transition-state theory on optB88-vdW//r2SCAN+rVV10 predicts that the reaction RuO4 → RuO3* + O* at a full inhibitor layer of trimethoxy(phenyl)silane (bound by SiPh(OMe)3 → SiC8H11O2* + CH3O*; 1.1 per nm²), less one molecule per cell, on TiN (100), bare (1.78 nm² periodic slab, gas held at 10 Pa) (remark: not checked against measurements; an unconfirmed saddle; other bonds change too; with estimated vibrations) has a log10 of the reverse rate constant in s⁻¹ (250 °C) of -4.5 and a log10 of the reaction probability per collision (250 °C) of 0.0.